Simulation summary

crystal & space group & system & functional & remark & result \\
\hline
amorphous Ga-Zn oxide (Ga:Zn = 1:2) & - & O atom (bonded to 1 Ga and 3 Zn; 3.75 Å from the defect) at an O vacancy holding one H (charge -1; as H on metal; the missing O was bonded to 1 Ga and 3 Zn; nearest metals Ga at 1.7 Å, Zn at 1.9 Å, Zn at 2.1 Å, Zn at 2.3 Å and Ga at 3.5 Å) & HSE06 on r2SCAN geometries & such values missed their lab check; a learned potential made the glass; metals trap two of the electrons, and in HSE06 such forms are almost never as stable as charge +1 & ¹⁷O C_Q -2.06 MHz \\
indium zinc oxide (amorphous, 1 In per 2 Zn) & - & In atom (bonded to 6 O; 2.65 Å from the defect) at interstitial H (charge -1; as a hydroxyl; nearest metals Zn at 2.3 Å, Zn at 2.5 Å, In at 2.6 Å, In at 2.6 Å and In at 2.8 Å) & HSE06 on r2SCAN geometries & such values missed their lab check, which had only other elements; a learned potential made the glass; it may ionize in a larger cell; metals trap two of the electrons, and in HSE06 such forms are almost never as stable as charge +1; includes a lasting rearrangement of the glass & ¹¹⁵In quadrupolar coupling constant C_Q -113 MHz \\
fluorinated monoclinic HfO2(001), with 7.6 bridging F per nm² & - & C atom (bonded to 3 H and Si; one of 3 alike) of intact adsorbed SiMe3Cl, coverage 0.95 per nm² & r2SCAN on r2SCAN+rVV10 geometries & one of several forms of this termination; the surface is metastable, as it has a lower form; at best metastable, as a reacted form is lower & Bader atomic charge q(C) in the electronic ground state -0.85 e; C Bader charge (core-hole state, incl. hole charge) -1.45 e; adsorbate Bader electron gain in the core-hole state (overstates charge transfer) 0.07; highest minus lowest initial-state C 1s core-level shift (CLS) among like atoms 0.16 eV \\
V2N & P-31m & Ga migration by the vacancy mechanism, on V's site, paired with a vacancy of V, rich limits set by the pure elements or spontaneous vacancies, ignoring other compounds & RPBE on r2SCAN geometries & the same calculation in r2SCAN missed its lab check; diffusion in real samples may be far faster & Q with thermal equilibrium vacancies (V-rich limit) 4.78 eV; Q with thermal equilibrium vacancies (N-rich limit) 3.50 eV \\
amorphous In2O3 & - & O atom (bonded to 4 In; 3.07 Å from the defect) at interstitial H (charge -1; as H on metal; nearest metals In at 2.0 Å, In at 2.1 Å, In at 2.4 Å, In at 2.8 Å and In at 3.3 Å) & DFT-r2SCAN & not checked against measurements; a learned potential made the glass; usually not the lowest form at this charge; without the cell's charged background, about 0.2 eV higher per unit of positive charge; with the core hole its sign may differ & initial-state chemical shift of the O 1s binding energy from its mean in the defect-free film 0.15 eV; initial-state O 1s core-level shift (CLS) from the same atom's binding energy in the pristine structure 0.15 eV \\
β-Si3N4 (0001) surface without adsorbates & - & C atom (in CO; bonded to O, and to N and Si of the surface) of reacted Mo(CO)6 (split into C5MoO5 (on N and Si) and CO (on N and Si)), adsorbed at an areal density of 0.67/nm² & r2SCAN+rVV10 & the surface is metastable, as it has a lower form; other products may be lower & d(C–O) 1.20 Å; r(C_ads–N_surf) 1.44 Å; r(C_ads–Si_surf) 2.01 Å; height relative to the topmost heavy atom of the surface before adsorption 0.7 Å \\
layered hexagonal (held flat) AlN with Hf on 6.25% of the cation sites and compensating vacancies on 2.08% of the cation sites & - & clamped to the wurtzite phase's (0001) plane at +3% biaxial strain, one quasi-random Al44Hf3N48 cell & r2SCAN+rVV10 & not checked against measurements & energy above the wurtzite film 163.1 meV per formula unit \\
rutile germania & P42/mnm & Co_Ge defect, charge 0, spin 1/2, about D2h symmetry, nucleus: O with 3 Ge at 1.87 to 1.94 Å, 4.3 Å from the atom with the most spin, mean of 2 alike & PBEsol on HSE06 geometries & - & ¹⁷O isotropic hyperfine coupling constant 0.37 MHz; electron–nuclear dipolar coupling constant T for ¹⁷O (A∥ = A_iso + 2T) 0.39 MHz; ¹⁷O NQCC 8.00 MHz; atomic spin population (Voronoi partitioning) -0.001 electrons \\
silicon & Fd-3m & (111) cleavage through a layer of substitutional Ge on Si sites, 3.9 Ge atoms/nm² (1 per 2 primitive surface cells), charge-neutral supercell, cleaved between atomic layers 2.36 Å apart & PBEsol on rescaled r2SCAN geometries & not checked against measurements & change in rigid work of separation per Ge atom relative to the pure crystal -0.18 eV; σ_max of the rigid traction–separation curve (estimated at the r²SCAN peak position) 20.7 GPa; relative change in cohesive strength vs. the pure crystal (estimated at the r2SCAN peak-stress separation) -3.3 % \\
indium gallium oxide (amorphous, 2 In per 1 Ga) & - & O atom (bonded to 3 In; 2.93 Å from the defect) at an O vacancy (charge 0; the missing O was bonded to 2 In and 1 Ga; nearest metals Ga at 1.6 Å, In at 2.0 Å, In at 2.6 Å, In at 3.1 Å and In at 3.4 Å) & LAK on r2SCAN geometries & such values missed their lab check; a learned potential made the glass & ¹⁷O C_Q 3.52 MHz \\
gaseous GaMe3(OH2) & - & name: aquatrimethylgallium & G0W0@ωB97X-D3(BJ)//ωB97X-D3(BJ) & not checked against measurements & binding energy of occupied level 2, counted from the highest, with levels of like energy grouped 12.4 eV; binding energy of occupied level 3, counted from the highest, with levels of like energy grouped 13.2 eV; binding energy of occupied level 4, counted from the highest, with levels of like energy grouped 13.6 eV; binding energy of occupied level 5, counted from the highest, with levels of like energy grouped 14.7 eV; binding energy of occupied level 6, counted from the highest, with levels of like energy grouped 16.4 eV; binding energy of occupied level 7, counted from the highest, with levels of like energy grouped 20.1 eV \\
reaction Ru(Me-amd)2(CO)2* → Ru(Me-amd)2(CO)* + CO* on Al-terminated RuAl(100) precovered with 13.6 H per nm² & - & 1.61 nm² cell, Me-amd: N,N'-dimethylacetamidinate & harmonic transition-state theory on rev-vdW-DF2 & this method missed its lab check on clean surfaces' barriers; the barrier may be far too high, as the path may not begin at the reactant's lowest pose; the saddle is mainly another motion than the bond's breaking; may be too fast, as any rise to the separated fragments isn't counted & log10 of the forward rate coefficient in s⁻¹ at 200 °C -2.7; log10 of the forward rate coefficient in s⁻¹ at 300 °C 0.0; log10 of the forward rate coefficient in s⁻¹ at 400 °C 1.9; log₁₀ of the reaction probability per gas-surface collision at 300 °C, without blocking by the layer 0.0 \\
3C-SiC & F-43m & vacancy of C, net spin 1 μB at charge +1 and 0 μB at charge 0 & DD-r2SCAN & a lower electronic state was found; such barriers missed their lab check, and real ones can be far lower & classical electron capture barrier at charge +1 from the configuration coordinate diagram 0.01 eV; Marcus activation energy for electron capture by the defect in charge state +1 0.01 eV; classical barrier to hole trapping by the defect in charge state 0, from configuration-coordinate curves 0.82 eV; Marcus-theory energy barrier to hole capture, initial charge 0 0.67 eV \\
hydrogen adatom on molybdenum (211) & - & - & RPBE & not checked against measurements & adatom adsorption energy E_ads (gas-phase atom as zero, negative if bound) -2.977 eV \\
amorphous ZrSiO4 & - & reaction Zr-O + NH3 → Zr-NH2 + H-O of one molecule with one Zr-O bond, at one 2.19 Å bond picked as typical, with the attacked Zr bonded to 7 O, and the leaving O to 1 Si and 2 Zr at angles of 102° and 105° to the bond & transition-state theory on r2SCAN+rVV10 & not checked against measurements; a learned potential made the glass; other bonds change too; includes the molecule's move from another atom, where it may react more easily; leaves out any barrier to the bond's final parting; no tunnelling or back reaction & log10 of the attempt frequency in s⁻¹ at 25 °C, including the zero-point energy factor 15.3; log10 of the attempt frequency in s⁻¹ at 400 °C, including the zero-point energy factor 14.0; log10 of the attempt frequency in s⁻¹ at 900 °C, including the zero-point energy factor 13.7 \\
bare GaN(10-10) surface & - & ordered monolayer of the carboxylic acid C8H8O2 (R-COOH → RCOO* + H*, R = benzyl, H* on a surface anion) & rev-vdW-DF2 & this kind of calculation missed its lab check & molecular areal density of lowest energy per molecule (candidates 2.43, 3.04 and 4.06) 2.43 molecules/nm² \\
diffusion of the Ti self-interstitial along the (011) twin boundary in C54 TiSi2 & - & conventional cell with a the shortest and c the longest edge & RPBE & not checked against measurements & segregation energy relative to the same defect in bulk TiSi2 (negative = favourable) -1.38 eV \\
HfZrO4 & Pc & Ti on Hf's site, net spin 1 μB at charge +1 and 0 μB at charge 0 & DD-r2SCAN & the same atoms are lower as another defect; such values missed their lab check & effective phonon energy ħΩ in charge state +1, along the +1/0 configuration coordinate 30 meV; E(q = 0, R_eq of q = +1) − E(q = 0, R_eq of q = 0) 1.40 eV; electron–phonon coupling strength (Huang–Rhys factor) in charge state 0, from the geometry of charge state +1 38; effective phonon energy ħΩ in charge state 0, along the +1/0 configuration coordinate 32 meV; PL band width W(0 K) for electron capture by the +1 state 0.56 eV \\
alpha-quartz silicon dioxide & - & (C_O + Hf_Si) complex, most favourable atomic arrangement for each defect charge & DFT-r2SCAN & the pair may not be bound; the supercell may bias an open shell's anisotropy; not checked against measurements & slope of the defect formation energy versus biaxial strain in the (001) plane (tensile positive) for charge state 0 -133 meV/%; strain derivative of the defect formation energy for uniaxial stress along [100] (tensile strain positive), charge state 0, minimum over defect orientations -104 meV/%; maximum ∂E_form/∂ε over orientations, uniaxial tension along [100] with lateral relaxation, charge state 0 23 meV/% \\
tungsten mononitride & Pm-3m & Br bound to the W vacancy, Br environment: 3 W + 7 N, off-lattice host N & r2SCAN+rVV10 on rescaled r2SCAN geometries & not checked against measurements; the lowest interstitial has a host atom off its site, which may take a high barrier to reach; in the undisturbed crystal it would dissolve less, bind to vacancies much more strongly and perhaps move faster; the small cell strains the interstitial, raising its energy & interstitial Br–vacancy binding energy without zero-point correction (positive = attractive) 4.72 eV; energy released when the vacancy captures an interstitial Br atom (positive if exothermic, with r²SCAN zero-point correction) 4.72 eV \\
antipolar Pbca phase of Hf0.5Zr0.5O2 with Be substituted on 3.12% of the cation sites and 1.56% of the O sites vacant for charge compensation & - & on a (111) polar-phase template at -2% epitaxial strain, in its own energetically favored orientation, one Zr16Hf15BeO63 quasirandom configuration & r2SCAN+rVV10 & - & mean q_B(Be) 1.76 e; mean q_B(Hf) 2.72 e; mean q_B(Zr) 2.68 e; mean q_B(O) -1.36 e \\
B-tantala & - & B_O defect, 8f position, CN = 2 (Ta), average neighbour distance 1.92 Å & DFT-r2SCAN & this charge state isn't settled & nearest-neighbour B–O distance, charge state -1 1.40 Å; boron displacement from the lattice site in the -1 charge state 1.26 Å \\
gallium zinc oxide (amorphous, 5 Ga per 1 Zn) & - & O atom (bonded to 2 Ga and 1 Zn at 1.81 to 2.02 Å), quenched sample no. 5, free of defects & LAK on r2SCAN geometries & such values missed their lab check; a learned potential made the glass & ¹⁷O C_Q 5.10 MHz \\
interstitial N near the interface of SiO2 on Si3N4 & - & 1.7 Å into the amorphous SiO2 from interface 1, bonded to 3 Si at charge +1, bonded to 2 Si at charge -3 & DFT-HSE06 & one site in one model; includes a wider rearrangement of the stack; the defect moves or rebonds away from this site; not converged with the cell's size; its depth differs with its charge; this method missed its lab check & ε(-1/-3) − E_VBM, a-SiO2 4.23 eV; depth of the (-1/-3) defect level below the conduction band edge of amorphous SiO2 3.25 eV \\
trifluoroacetylacetone (enol) adsorbed on bare monoclinic ZrO2(-111) & - & non-dissociative adsorption, θ = 0.75 nm⁻² & HSE06-D3//r2SCAN+rVV10 & not checked against measurements; at best metastable, as a reacted form is lower in r2SCAN+rVV10 & adsorption energy E_ads (negative = exothermic) -2.39 eV \\
monoclinic gallium(III) oxide & - & (Al_Ga + Li_Ga) complex, charge +1, spin 3/2, on the Ga site with 4 O at a mean 1.84 Å and the Ga site with 6 O at a mean 2.00 Å, about C1 symmetry, nucleus: O with 1 Al at 1.94 Å, 1 Li at 1.94 Å and 1 Ga at 2.05 Å, with the most spin & r2SCAN on HSE06 geometries & the ground state is unsure & ¹⁷O NQCC -13.8 MHz; atomic spin population (Voronoi partitioning) 0.859 electrons \\
amorphous In-Ga oxide (In:Ga = 1:2) & - & O atom (bonded to 1 In and 2 Ga at 1.87 to 2.05 Å), defect-free, quenched sample 7 & r2SCAN with semicore states & such values missed their lab check; a learned potential made the glass & ¹⁷O C_Q 4.78 MHz \\
trinickel silicide & Pm-3m & vacancy-mediated Zn diffusion, Ni-substitutional, in a pair with V_Ni, rich limits at Δμ_i = 0 or zero vacancy formation energy, whichever is reached first, without other compounds & PBEsol on r2SCAN geometries & the same calculation in r2SCAN missed its lab check; an upper bound; diffusion in real samples may be far faster & Q with thermal equilibrium vacancies (Ni-rich limit) 2.65 eV; Q with thermal equilibrium vacancies (Si-rich limit) 1.94 eV \\
amorphous InGaZnO_x (In/Ga/Zn molar ratio 1/1/2) & - & O atom (bonded to 2 In and 1 Ga; 3.06 Å from the defect) at interstitial H (charge -1; as H on metal; nearest metals Zn at 1.7 Å, In at 2.0 Å, In at 2.8 Å, Zn at 3.1 Å and Ga at 3.4 Å) & LAK on r2SCAN geometries & such values missed their lab check; a learned potential made the glass; usually not the lowest form at this charge & ¹⁷O C_Q 4.77 MHz \\
perovskite BaZrO3 with 2 Ta substituting for Zr and 1 Ba vacancy per 8 formula units & - & zero-stress geometry in R-3m, lowest-energy atomic arrangement found, axes chosen so that a_pc ≤ b_pc ≤ c_pc & DFT-PBEsol & the same calculation in r2SCAN+rVV10 missed its lab check & soft TO mode frequency for E ∥ a 94 cm⁻¹; wavenumber of the soft transverse optical phonon polarised along b 94 cm⁻¹; ω_soft (E ∥ c) 94 cm⁻¹; ratio of the soft-mode dielectric strength to the ionic permittivity along a 0.14; b-axis soft-mode contribution normalized to the b-axis ionic dielectric constant 0.14; soft-mode share of the c-axis lattice permittivity 0.14 \\
gaseous tetrachlorooxomolybdenum (MoOCl4) & - & Mo atom (bonded to O and 4 Cl), free molecule & all-electron r2SCAN ΔSCF on r2SCAN+rVV10 geometries & its lab check passed, but lacked some of these elements; less sure for a transition metal in a compound & Mo 3d5/2 chemical shift relative to Mo bonded to 6 C in gas-phase hexacarbonylmolybdenum(0) 5.15 eV \\
aqueous cleavage of the Si-O bond of Si(OH)-O at a corner of the cube Si8O12, whose other corners bear H (a cluster model of SiO2) by HF with H3O⁺ & - & 3 extra explicit H2O, [preassociated etchant] = 1 M, associative mechanism & LC-ωPBE-D3(BJ)/SMD//B3LYP-D4 & this method missed its lab check; the change with temperature is unreliable & common logarithm of the transition-state theory (TST) rate per bond per second with 1 molar pre-associated etchant at 80 °C -0.3 \\